Calculated properties

Within r2SCAN+rVV10, Pt/1H-WSe2 monolayer with one upper-face Se monovacancy (one Pt atom, no substrate) (where it lands from below) (remark: this method missed its lab check) is found to have a Δz from the sheet mid-plane (positive upward) of -2.78 Å.